Simulation summary

| Crystal | Case | Theory | Remark | ΔE_B(In 1s, initial state) with respect to the pristine-film In average [eV] | Initial-state In 1s core-level shift (CLS) from the same atom's binding energy in the pristine structure [eV] |
|---|---|---|---|---|---|
| low-density amorphous InGaZnO₄ (5.24 g/cm³) | In atom (bonded to 6 O; 2.99 Å from the defect) at interstitial H (charge -1; as a hydroxyl; nearest metals Zn at 2.4 Å, In at 2.6 Å, In at 3.0 Å, Ga at 3.2 Å and Ga at 3.2 Å) | r²SCAN | not checked against measurements; a learned potential made the glass; metals trap two of the electrons, and in HSE06 such forms are almost never as stable as charge +1; includes a lasting rearrangement of the glass; without the cell's charged background, about 0.2 eV higher per unit of positive charge; with the core hole its sign may differ | 0.23 | 0.27 |